First-principles data

formula  case  functional  remark  A_iso(¹⁹⁵Pt) [MHz]
monoclinic Ga2O3  platinum incorporated on the gallium sublattice, charge 0, spin 1/2, on the Ga site with 6 O at a mean 2.00 Å, about C1 symmetry, nucleus: Pt with 6 O at 2.01 to 2.29 Å, part of the defect and with the most spin  HSE06  transition-metal guests' couplings missed their lab check; much of the isotropic part may be the PAW potential's error; the orbital term is left out, and may be large  62.5